compound & case & method & ionization energy [eV] \\
\hline
hexagonal La$_{2}$O$_{2}$S(10$\bar{1}$1) slab & slab thickness = 9.3 Å & PBE0@PBE & 5.9 \\